Simulation summary

Task: estimate the r²SCAN result for a single N-for-O substitution in an amorphous InGaZnO4 model obtained by cooling at 3 K ps⁻¹ (EF = E_CBM, chemical potentials from ½N2 and ½O2, O site with bonds of 1.85 Å to Ga, 1.97 and 2.14 Å to Zn and 2.21 Å to In before substitution) (remark: a learned potential made the glass; not checked against measurements, and a related check on crystals missed; a single hole may be bound too weakly; one site in one model).
Answer: charged-state formation energy (q = 0) 4.54 eV

Q: What does RPBE//rev-vdW-DF2 give for Co(NO)(ads) on CoSi(100) with Co/Si termination (remark: the same calculation in rev-vdW-DF2 missed its lab check)?
A: The formation energy w.r.t. Co(s) + NH3(g) + H2O(g) + H2(g) is 2.60 eV.

Task: estimate the r²SCAN result for an interstitial C defect in the near-interface region of a SiO2/4H-SiC(11-20) stack (0.9 Å into the amorphous SiO2 from interface 1, bonded to 1 C + 2 Si at charge +2, bonded to 1 C + 2 Si at charge -2, Fermi level at the VBM of 4H-SiC, against graphite) (remark: one site in one model; its depth differs with its charge; not checked against measurements).
Answer: ΔHf (q = +2) 3.83 eV

Task: estimate the RPBE//rev-vdW-DF2 result for C atom adsorbed on Ru(0001) at an O precoverage of 11.8 nm⁻² (A = 1.02 nm²) (remark: the same calculation in rev-vdW-DF2 missed its lab check on clean surfaces).
Answer: E_form using CH4 gas and H2 gas as references 3.00 eV and change in adsorbate binding energy from the clean surface (positive = weakened, negative = strengthened) 1.54 eV

Q: What does HSE give for hydrogen interstitial (H_i) in amorphous In-Zn oxide with In:Zn = 1:1 (mean over 3 sites with 1 In + 2 Zn around the site, Fermi level at the conduction band minimum, against ½H2) (remark: a learned potential made the glass; not checked against measurements; some of its traps are shallow in r2SCAN, and may ionise in a larger cell)?
A: The DFE in charge state -1 (hydride only in charge state -1) is 1.13 eV.

Task: estimate the DD-PBE0 result for the F_O defect in a-In-Ga-Zn-O with a cation ratio of In:Ga:Zn = 1:3:6 (EF at CBM, vs. ½F2 and ½O2, original O-site coordination: 1 Ga (1.87 Å) + 3 Zn (1.97, 2.05, 2.05 Å)) (remark: a learned potential made the glass; not checked against measurements; one site in one model; includes a lasting rearrangement of the glass).
Answer: charged-state formation energy (q = +1) -0.18 eV

Q: What does RPBE//rev-vdW-DF2 give for Pt(cyclo[CCHCHCHCH]) adsorbed on Si-terminated PtSi(011) (axes b < a < c) (remark: the same calculation in rev-vdW-DF2 missed its lab check)?
A: The formation energy referenced to solid Pt and gas-phase CH4 and H2 is 6.65 eV.

Task: estimate the rev-vdW-DF2 result for MoNF3/β-Mo2N(001) (mixed Mo/N termination) (remark: this method missed its lab check).
Answer: formation energy w.r.t. Mo(s) + HF(g) + NH3(g) + H2(g) -4.20 eV

Task: estimate the HSE result for the molecular N2 interstitial defect in amorphous InZnO (In/Zn = 2/1) (adjacent to a void, where the charge 0 state is an N2 molecule with one N bound to In (2.61 Å) and one bound to no metal, Fermi energy at the conduction band edge, relative to gaseous N2) (remark: a learned potential made the glass; not checked against measurements; without dispersion; one site in one model).
Answer: charged-state formation energy (q = 0) 1.66 eV

Task: estimate the rev-vdW-DF2 result for CH2C(O)CHCO on Co(0001) (remark: this method missed its lab check).
Answer: E_form (ref. CH4(g), H2O(g), H2(g)) 4.66 eV

Q: What does r2SCAN+rVV10//rev-vdW-DF2 give for SiI adsorbed on Si-terminated hexagonal MoSi2(10-11) (remark: the same calculation in rev-vdW-DF2 missed its lab check)?
A: The E_form (ref. SiH4(g), HI(g), H2(g)) is -1.86 eV.

Task: estimate the r²SCAN result for V_Cu in a-Cu50Zr50 (mean across local environments, one per site) (remark: not checked against measurements; a learned potential made the glass; sites were chosen for an easy hop of the host's atom).
Answer: vacancy formation energy with μ_Cu = E_bulk(Cu) 1.26 eV